{"compound": "Na/Nb co-doped BaTiO3 perovskite (1 Na replacing Ba and 1 Nb replacing Ti per 8 f.u.)", "system": "one special quasirandom structure, stress-free", "method": "PBEsol", "remark": "not checked against measurements", "excess energy over a mechanical mixture of 0.875 perovskite BaTiO3 and 0.125 perovskite NaNbO3 [meV per formula unit]": 29.4}